Computed values

| Formula | Space group | System | Theory | Remark | Heat of formation [eV atom⁻¹] |
|---|---|---|---|---|---|
| NbOSe | P63mc | sheet, 1 layer | SevenNet-l3i5 (machine-learned potential) | doubtful: it includes the strain energy of another functional's geometry | -1.26 |
| Zr2VN3 | P-3m1 | - | PBEsol | doubtful | -1.65 |
| monoclinic ZrPtS2Te2 | #6 | - | LDA | doubtful: it includes the strain energy of another functional's geometry | -0.79 |
| tetragonal scheelite bismuth orthovanadate | #88 | - | r2SCAN | - | -2.15 |
| monoclinic Si2GeN4 | #11 | - | LDA | doubtful: it includes the strain energy of another functional's geometry | -1.21 |
| SnSi2Ge3 | I-4m2 | - | PBEsol | - | 0.06 |
| Fe2CoNi | P4/mmm | - | r2SCAN | doubtful: it includes the strain energy of another functional's geometry | -0.04 |
| cubic Ag3Pt | #221 | - | PBEsol | - | 0.02 |
| monoclinic BiTaS4 | #8 | - | PBE+D3(BJ) | - | -0.63 |
| tetragonal In2AlAs3 | #119 | - | PBE | doubtful: it includes the strain energy of another functional's geometry | -0.30 |
| monoclinic ordered Bi2Se2.5S0.5 | #6 | - | vdW-DF-C09 | - | -0.45 |
| tetragonal ordered In0.25Ga0.75Te | #121 | - | LDA | doubtful: it includes the strain energy of another functional's geometry | -0.14 |